Simulation summary

## Ba3HfTi2O9 (#35)
SevenNet-0+D3(BJ) (machine-learned potential) results
frequency of the lowest Γ-point optical mode (negative values denote imaginary frequencies): 85.57 cm^-1

## Nb2CN (#166), uniaxial [0001] strain of -0.8%
PET-MAD-S 1.6 (machine-learned potential) results
frequency of the lowest Γ-point optical mode (negative values denote imaginary frequencies): 161.2 cm^-1

## SnSi2N4 (Imma)
PET-MAD-S 1.6+D3(BJ) (machine-learned potential) results
frequency of the lowest Γ-point optical mode (negative values denote imaginary frequencies): 132.7 cm^-1

## β-tin nitride
PBE results
frequency of the lowest Γ-point optical mode (negative values denote imaginary frequencies): 54.85 cm^-1

## ZnSiN2 (zinc silicon nitride) (#156), +1.5% biaxial (0001) strain at constant perpendicular cell length
PET-OMat-S (machine-learned potential) results
frequency of the lowest Γ-point optical mode (negative values denote imaginary frequencies): 181.0 cm^-1

## Ru3Cu (Pmm2)
PBEsol results
frequency of the lowest Γ-point optical mode (negative values denote imaginary frequencies): 129.1 cm^-1

## CdS (cadmium sulfide) (#186)
r²SCAN results
frequency of the lowest Γ-point optical mode (negative values denote imaginary frequencies): 33.42 cm^-1

## P3Sb (#6)
PET-OMAD-S (machine-learned potential) results
frequency of the lowest Γ-point optical mode (negative values denote imaginary frequencies): 96.59 cm^-1

## Hg2SSe (P3m1), -2.25% biaxial strain in the (0001) plane, other dimensions held
PET-OMat-S (machine-learned potential) results
frequency of the lowest Γ-point optical mode (negative values denote imaginary frequencies): 22.07 cm^-1

## Al2AsSb (#160), +1.6% biaxial strain parallel to (0001)
PET-OMat-S+D3(BJ) (machine-learned potential) results
frequency of the lowest Γ-point optical mode (negative values denote imaginary frequencies): 55.29 cm^-1

## NaCl-type barium selenide, +1.6% biaxial strain parallel to (001)
MACE-MPA-0 (machine-learned potential) results
frequency of the lowest Γ-point optical mode (negative values denote imaginary frequencies): 91.65 cm^-1

## Ga3AlAs4 (#156)
SevenNet-0+D3(BJ) (machine-learned potential) results
frequency of the lowest Γ-point optical mode (negative values denote imaginary frequencies): 47.40 cm^-1

## Ag2PdO2 (#71), pressure: 4 GPa
PET-OMat-S (machine-learned potential) results
frequency of the lowest Γ-point optical mode (negative values denote imaginary frequencies): 38.45 cm^-1

## HfScN2 (#129)
PBE results
frequency of the lowest Γ-point optical mode (negative values denote imaginary frequencies): 117.6 cm^-1

## SrPbZr2O6 (#121)
SevenNet-0 (machine-learned potential) results
frequency of the lowest Γ-point optical mode (negative values denote imaginary frequencies): -97.88 cm^-1

## PbSi2 (#119), cell parameters taken from SnSi2
MACE-MPA-0 (machine-learned potential) results
frequency of the lowest Γ-point optical mode (negative values denote imaginary frequencies): 46.12 cm^-1

## Na2NiCoAs2 (P-4m2)
PET-OMat-S (machine-learned potential) results
frequency of the lowest Γ-point optical mode (negative values denote imaginary frequencies): 102.3 cm^-1

## hexagonal-diamond germanium (#194), uniaxial [11-20] strain of +0.8%
Tersoff (force field) results
frequency of the lowest Γ-point optical mode (negative values denote imaginary frequencies): 109.9 cm^-1

## AgAl (#187), +1.6% biaxial strain parallel to (0001)
PBEsol results
frequency of the lowest Γ-point optical mode (negative values denote imaginary frequencies): 137.9 cm^-1

## ZB indium phosphide, strained +1.2% in shear between [110] and [001]
PBE+D3(BJ) results
frequency of the lowest Γ-point optical mode (negative values denote imaginary frequencies): 298.3 cm^-1

## Ta2NbC3 (#26)
MACE-MPA-0 (machine-learned potential) results
frequency of the lowest Γ-point optical mode (negative values denote imaginary frequencies): 76.97 cm^-1

## Ni3Pd (#25)
PET-OMat-S (machine-learned potential) results
frequency of the lowest Γ-point optical mode (negative values denote imaginary frequencies): 110.1 cm^-1

## Mg2HgS2Se (#156)
MACE-MPA-0 (machine-learned potential) results
frequency of the lowest Γ-point optical mode (negative values denote imaginary frequencies): 31.05 cm^-1

## TiCoAl (#156)
PET-OMat-S (machine-learned potential) results
frequency of the lowest Γ-point optical mode (negative values denote imaginary frequencies): 84.29 cm^-1

## ZrHfO4 (#115), +2% biaxial strain parallel to (001)
PET-OMat-S (machine-learned potential) results
frequency of the lowest Γ-point optical mode (negative values denote imaginary frequencies): -31.54 cm^-1

## Hf3W5N8 (#25)
PET-OMat-S (machine-learned potential) results
frequency of the lowest Γ-point optical mode (negative values denote imaginary frequencies): 87.33 cm^-1

## IrCu (#2)
PET-OMAD-S (machine-learned potential) results
frequency of the lowest Γ-point optical mode (negative values denote imaginary frequencies): 31.24 cm^-1

## Pd4VSi (Pmmn)
MACE-MPA-0 (machine-learned potential) results
remark: not the ground state
frequency of the lowest Γ-point optical mode (negative values denote imaginary frequencies): -67.12 cm^-1

## YSc2N3 (#164), +1.6% strain along [1-100], no Poisson relaxation
PBE results
frequency of the lowest Γ-point optical mode (negative values denote imaginary frequencies): 136.4 cm^-1

## CuRuMoNi (F-43m)
PET-OMat-S (machine-learned potential) results
frequency of the lowest Γ-point optical mode (negative values denote imaginary frequencies): 166.9 cm^-1

## Pb3GeSe4 (#123)
LDA results
frequency of the lowest Γ-point optical mode (negative values denote imaginary frequencies): -108.4 cm^-1

## Cd2V2O7 (cadmium pyrovanadate) (#227)
PET-OMat-S+D3(BJ) (machine-learned potential) results
frequency of the lowest Γ-point optical mode (negative values denote imaginary frequencies): -324.5 cm^-1